Calculated properties

compound; space group; system; method; remark; result
titanium niobium tantalum carbide TiNb₂TaC₄; P2/m; +1.2% shear deformation between [100] and [010]; r2SCAN; -; "average nearest-neighbor distance 2.206 angstrom; shortest Nb–X distance (X in the first shell) 2.223 angstrom; maximum distance from Nb to its first-shell neighbors 2.247 angstrom"
BiAlB₂O₆; C2; +1.12% shear deformation between [100] and [010]; PBEsol; -; "average nearest-neighbor distance 1.481 angstrom; shortest B–X distance (X in the first shell) 1.345 angstrom; maximum distance from B to its first-shell neighbors 1.407 angstrom"
ytterbium palladium platinum antimonide Yb₂PdPtSb₂; P4̄m2; -; PBEsol; doubtful; average nearest-neighbor distance 2.818 angstrom
zinc gallium aluminum oxide Zn₂Ga₃AlO₈; R3̄m; +5.4% shear deformation between [11̄00] and [0001]; r2SCAN; -; "average nearest-neighbor distance 1.946 angstrom; shortest Ga–X distance (X in the first shell) 1.967 angstrom; maximum distance from Ga to its first-shell neighbors 2.021 angstrom"
platinum palladium selenide Pt₂PdSe₆; P3̄1m; +0.75% shear deformation between [112̄0] and [11̄00]; r2SCAN+D3(BJ); -; "average nearest-neighbor distance 2.511 angstrom; shortest Pt–X distance (X in the first shell) 2.508 angstrom; maximum distance from Pt to its first-shell neighbors 2.513 angstrom"
cadmium strontium rhodium oxide CdSr₂RhO₅; Immm; -2.25% equibiaxial strain in (001), other strain components zero; r2SCAN; -; "average nearest-neighbor distance 2.137 angstrom; shortest Cd–X distance (X in the first shell) 2.709 angstrom; maximum distance from Cd to its first-shell neighbors 2.895 angstrom"
thallium aluminum oxide TlAlO₂; Ima2; at the lattice parameters of TlGaO₂; HSE06; -; "average nearest-neighbor distance 2.033 angstrom; mean distance between the aluminum site and the 4 closest atoms 1.785 angstrom"
Ca₄Sb₂S; I4̄2d; +1% equibiaxial strain in (001), other strain components zero; HSE06; -; "average nearest-neighbor distance 2.997 angstrom; shortest S–X distance (X in the first shell) 2.963 angstrom; maximum distance from S to its first-shell neighbors 2.963 angstrom"
AlB2-type tantalum diboride; P6/mmm; uniaxially strained by +3.6% along [112̄0], zero transverse strain; r2SCAN; -; "average nearest-neighbor distance 1.996 angstrom; shortest Ta–X distance (X in the first shell) 2.439 angstrom; maximum distance from Ta to its first-shell neighbors 2.469 angstrom"
cadmium zinc oxide CdZn₅O₆; P3m1; at the lattice parameters of CuZn₅O₆; r2SCAN; -; "average nearest-neighbor distance 1.948 angstrom; mean distance between the cadmium site and the 4 closest atoms 2.129 angstrom"
Lu2TaNbO8; P2; on the lattice of Gd2TaNbO8; PBEsol; -; "average nearest-neighbor distance 1.986 angstrom; mean distance between the lutetium site and the 8 closest atoms 2.378 angstrom"
eta2-AlCu; -; +2.25% equibiaxial strain in (001), other strain components zero; r2SCAN; -; "average nearest-neighbor distance 2.476 angstrom; shortest Cu–X distance (X in the first shell) 2.420 angstrom; maximum distance from Cu to its first-shell neighbors 2.739 angstrom"
SnCd₅SeTe₅; Cm; at the lattice parameters of SnGe₅SeTe₅; r2SCAN; -; "average nearest-neighbor distance 2.984 angstrom; mean distance between the cadmium site and the 6 closest atoms 3.043 angstrom"
titanium disulfide (TiS₂); -; atomically thin sheet, +2% equibiaxial in-plane strain; r2SCAN; -; "average nearest-neighbor distance 2.441 angstrom; height difference Δz between the highest and lowest atoms 2.751 angstrom; shortest S–X distance (X in the first shell) 2.441 angstrom; maximum distance from S to its first-shell neighbors 2.441 angstrom"
Ti₂TaAlIr₄Pt₈; Fmm2; at the lattice parameters of Ti₂TaAlIr₄Co₈; r2SCAN; -; "average nearest-neighbor distance 2.586 angstrom; mean distance between the platinum site and the 12 closest atoms 2.627 angstrom"
palladium lead germanide Pd₉Pb₂Ge; P3̄m1; at the lattice parameters of Pd₉SnPb₂; r2SCAN; -; "average nearest-neighbor distance 2.808 angstrom; mean distance between the germanium site and the 12 closest atoms 2.827 angstrom"
intermetallic Hf₅Rh; C2/m; at the lattice parameters of Ta₅Rh; r2SCAN; -; "average nearest-neighbor distance 2.725 angstrom; avg. 1NN shell distance (Hf site) 2.996 angstrom"
intermetallic YbCu₂; Fd3̄m; at the lattice parameters of YbPt₂; r2SCAN; -; "average nearest-neighbor distance 2.832 angstrom; mean distance between the copper site and the 6 closest atoms 2.678 angstrom"
ordered Zr₀.₅Ti₀.₅O₂; P4̄2₁m; uniaxially strained by +2% along [001], zero transverse strain; PBEsol; -; "average nearest-neighbor distance 1.985 angstrom; shortest Ti–X distance (X in the first shell) 1.946 angstrom; maximum distance from Ti to its first-shell neighbors 2.019 angstrom"
Ti₂GeSiO₈; I4̄; at the lattice parameters of Zr₂GeSiO₈; r2SCAN; -; "average nearest-neighbor distance 1.802 angstrom; mean distance between the titanium site and the 8 closest atoms 2.191 angstrom"
LiCa2RuO6; I4/m; +1.6% uniaxial strain along [110], other dimensions held; r2SCAN; -; "average nearest-neighbor distance 1.994 angstrom; shortest Ca–X distance (X in the first shell) 2.405 angstrom; maximum distance from Ca to its first-shell neighbors 2.660 angstrom"
diantimony tetroxide (SbO₂); C2/c; at the lattice parameters of BiO₂; PBEsol; -; "average nearest-neighbor distance 2.040 angstrom; avg. 1NN shell distance (Sb site) 2.098 angstrom"
lithium lanthanum yttrium sulfide Li₂LaYS₄; I4̄m2; at the lattice parameters of Li₂YLuS₄; r2SCAN; -; "average nearest-neighbor distance 2.682 angstrom; mean distance between the lanthanum site and the 6 closest atoms 2.745 angstrom"
Zr2Pt2GaAl; P-6m2; +2.25% shear strain between [1-100] and [0001]; r2SCAN; -; "average nearest-neighbor distance 2.704 angstrom; shortest Zr–X distance (X in the first shell) 2.945 angstrom; maximum distance from Zr to its first-shell neighbors 3.015 angstrom"